Within TASK, B on Si's site with added H near the interface of SiO2 on Si(001) (model 3) (7.7 Å into the Si from interface 1) (remark: one site in one model; shallow levels aren't counted) is found to have a stable charge across the gap of Si of 0.00 e.

Si on Hf's site near the interface of HfO2 on Si(001) (interface no. 2, lower (001) face of Si/amorphous HfO2, 2.9 Å from the interface into the HfO2, site coordinated by 6 O) was studied in r2SCAN (remark: one site in one model; shallow levels aren't counted; includes a wider rearrangement of the stack), where its stable charge across the gap of Si equals 0.00 e.

an N dangling bond (backed by three Si) with added F near the interface of Si3N4 on Si(111) (5.1 Å into the amorphous Si3N4 from interface 1) was studied in HISS (remark: one site in one model; shallow levels aren't counted; a lower structure may be missing), where its stable charge across the gap of Si equals 0.00 e.

a Si dangling bond (backed by two Si and one O) with P in place of the Si near the interface of HfSiO4 on Si(001) (0.7 Å into the Si from interface 1, the upper (001) face of Si against HfSiO4) was studied in r2SCAN (remark: one site in one model; shallow levels aren't counted), where its stable charge across the gap of Si equals 0.00 e.

Within r2SCAN, B interstitial close to the Si(001)/Si4O5N2 interface (0.5 Å into the amorphous Si4O5N2 from interface 2, bonded to 1 O + 2 Si at charge +1, bonded to 1 N + 1 O + 1 Si at charge -1) (remark: one site in one model; shallow levels aren't counted; its depth differs with its charge) is found to have a stable charge across the gap of Si of 1 e.

a Si dangling bond (backed by two Si and one O) with added NH2 near the interface of Al2O3 on Si(001) (0.6 Å into the Si from interface 2, the lower (001) face of Si against Al2O3) was studied in HSE06 (remark: one site in one model; shallow levels aren't counted; a lower structure may be missing; the passivant also bonds to other atoms), where its stable charge across the gap of Si equals 0.00 e.

interstitial O near the interfaces of the Hf0.5Zr0.5O2/SiO2/Si(001) structure (0.3 Å into the amorphous Hf0.5Zr0.5O2 from interface 2, the first interface of SiO2 with Hf0.5Zr0.5O2, bonded to 1 Hf + 1 O + 1 Zr at charge 0, bonded to 1 Si + 1 Zr at charge -2) was studied in TASK (remark: one site in one model; shallow levels aren't counted; the defect moves or rebonds away from this site), where its stable charge across the gap of Si equals -2 e.